First-principles data

Q: What does hybrid DFT (HSE06) give for a freestanding sheet of Pt$_{3}$TeS$_{4}$Se (remark: doubtful)?
A: The electron affinity is 3.76 eV.

Q: What does DFT (PBEsol) give for the (11-20) facet of RbScGeCl6 (P312) (slab thickness = 6.7 Å)?
A: The electron affinity is 3.55 eV.

Q: What does DFT (r2SCAN) give for the (0001) surface of hexagonal calcium indium nitride (Ca$_{3}$InN$_{3}$) (P6$_{3}$/m, no. 176) (t$_{film}$ = 10.0 Å)?
A: The electron affinity is 2.94 eV.

Task: estimate the DFT (r2SCAN) result for the (010) surface of monoclinic iron bismuth tin oxide (FeBi$_{2}$SnO$_{6}$) (P2$_{1}$/c, no. 14) (t$_{film}$ = 9.0 Å).
Answer: electron affinity 3.52 eV